Simulation summary

bare Ru(0001) versus amorphous Al2O3 with 7.2 OH per nm², initial uptake of trimethylaluminium with no inhibitor, precursor at 10 Pa | transition-state theory on optB88-vdW//r²SCAN+rVV10 (no better than guessing on published processes) (remark: r2SCAN+rVV10 missed its lab check on sticking probabilities; first steps on ideal surfaces, not a film's selectivity; one patch of a glass that a learned potential made; the slab has a lower form; this approach missed its lab check on selectivity; uptake on Ru(0001) may be too high) | log10 of the uptake rate on Ru(0001) over that on Al2O3 (150 °C): 0.0 | log10 of the uptake rate on Ru(0001) over that on Al2O3 (250 °C): 0.0 | log10 of the uptake rate on Ru(0001) over that on Al2O3 (350 °C): 0.0